{"compound": "In₂AlN₂Sb", "space_group": "No. 156", "method": "AM05", "volume [Å³/atom]": 19.0}
{"compound": "NiAs-type aluminium arsenide", "system": "ε_biax = -2.4% in the (0001) plane", "method": "DFT-LDA", "density of states within about 0.2 eV of the Fermi level [states/eV per atom]": 0.230, "mean Fermi velocity [10⁵ m/s]": 6.272, "mean in-plane stress, positive in tension [GPa]": -4.249}
{"compound": "Ag₂CdPbO₄", "space_group": "No. 121", "method": "DFT (r2SCAN)", "volume [Å³/atom]": 17.0}
{"compound": "TiTa₂C₂", "space_group": "No. 71", "system": "at the lattice parameters of HfTa₂C₂", "method": "HSEsol", "lowest optical phonon at the zone centre (negative if imaginary) [cm⁻¹]": 138.0}
{"compound": "NiAs-type baria", "space_group": "No. 194", "method": "PBEsol+D3(BJ)", "volume [Å³/atom]": 19.5}
{"compound": "Ba₂VO₄", "space_group": "No. 139", "system": "ε_biax = +1% in the (100) plane", "method": "DFT (PBEsol)", "volume [Å³/atom]": 14.6}
{"compound": "FeCo4", "space_group": "I4/m", "method": "SevenNet-0 (machine-learned potential)", "volume [Å³/atom]": 11.0}
{"compound": "Si₁₁C", "space_group": "No. 156", "method": "DFT (r2SCAN)", "volume [Å³/atom]": 18.5}
{"compound": "Ga₃Al₃P₄As₂", "space_group": "No. 156", "method": "DFT (PBEsol)", "transverse speed of sound in a polycrystal [km/s]": 3.535, "elastic Debye temperature [K]": 423.4}
{"compound": "Mg₂GeSe₄", "space_group": "No. 227", "system": "at 1.5 GPa", "method": "TM", "volume [Å³/atom]": 22.2}
{"compound": "TaGaAs", "space_group": "P4/nmm", "method": "mBEEF", "density of states within about 0.2 eV of the Fermi level [states/eV per atom]": 0.376}
{"compound": "ordered YTiSi₀.₅Ge₀.₅", "space_group": "No. 74", "method": "hybrid DFT (HSE06)", "formation energy [eV/atom]": -0.76}
{"compound": "LaZrCo₂Si₂", "space_group": "No. 164", "method": "DFT (r2SCAN)", "lowest optical phonon at the zone centre (negative if imaginary) [cm⁻¹]": 86.56}
{"compound": "ScYO₃", "space_group": "No. 11", "method": "hybrid DFT (HSE06)", "formation energy [eV/atom]": -3.50}
{"compound": "KMg₄Sb₃", "space_group": "No. 166", "method": "LAK", "hole mass (harmonic mean over directions) [m_e]": 0.328}
{"compound": "In₂AlN₃", "space_group": "No. 6", "method": "hybrid DFT (HSE06)", "density [g/cm³]": 6.078, "mean distance to the nearest neighbour [Å]": 1.998, "lattice constant a [Å]": 5.860, "lattice constant b [Å]": 3.364, "lattice constant c [Å]": 8.278, "β of the conventional cell [°]": 90.23}
{"compound": "MnZrF6", "space_group": "R-3", "method": "DFT (PBEsol)", "shear modulus (Hill average) [GPa]": 22.19, "Young's modulus (Hill average) [GPa]": 51.94, "elastic constant C11 [GPa]": 52.71, "elastic constant C12 [GPa]": -1.31, "elastic constant C13 [GPa]": 22.16, "elastic constant C33 [GPa]": 53.43}
{"compound": "Ru₃CoNi₂", "space_group": "No. 47", "method": "LDA (VWN)", "net magnetic moment [μB/atom]": 0.18}
{"compound": "TaNiCo₄", "space_group": "No. 216", "method": "MACE-MPA-0 (machine-learned potential)", "bulk modulus [GPa]": 253}
{"compound": "TiMo₂", "space_group": "No. 69", "method": "revTPSS", "density of states within about 0.2 eV of the Fermi level [states/eV per atom]": 1.026, "mean Fermi velocity [10⁵ m/s]": 4.568}
{"compound": "AlSiO₃", "space_group": "No. 162", "method": "MACE-MPA-0+D3(BJ) (machine-learned potential)", "formation energy [eV/atom]": -2.74}
{"compound": "ScHfNi", "space_group": "No. 129", "method": "DFT (PBEsol)", "lowest optical phonon at the zone centre (negative if imaginary) [cm⁻¹]": 88.62}
{"compound": "Pt₅Au", "space_group": "No. 123", "method": "HSE12", "volume [Å³/atom]": 15.5}
{"compound": "ordered Ir₃Si₀.₅Ge₀.₅", "space_group": "No. 121", "method": "PET-MAD-S 1.6 (machine-learned potential)", "volume [Å³/atom]": 14.0}